Compound; System; Method; Remark; ⁷¹Ga quadrupole coupling C_Q (eQV_zz/h) [MHz]; Electric-field-gradient (EFG) asymmetry η
amorphous-phase InGaZnO4; "Ga atom (bonded to 5 O; to 6 O without the defect; 2.25 Å from the defect) at an O vacancy holding one H (charge +1; as H on metal; the missing O was bonded to 2 In, 1 Ga and 1 Zn; nearest metals In at 2.0 Å, Zn at 2.1 Å, Ga at 2.2 Å, In at 2.8 Å and Zn at 3.2 Å)"; r2SCAN meta-GGA; "such values missed their lab check; a learned potential made the glass"; 19.4; 0.33